{"compound": "Au2 Sn1 Th2", "space_group": "P4/mbm, #127", "method": "r²SCAN", "E_form [eV/atom]": -0.7}
{"compound": "C5 N3 Ti16", "space_group": "Cm, #8", "method": "r²SCAN", "E_form [eV/atom]": -1.0}
{"compound": "Ba3 O4 Zn1", "space_group": "R-3c, #167", "method": "r²SCAN", "E_form [eV/atom]": -2.5}
{"compound": "B1 Ga3 In28 O48", "space_group": "P1, #1", "system": "non-spin-polarized", "method": "r²SCAN", "E_form [eV/atom]": -1.8}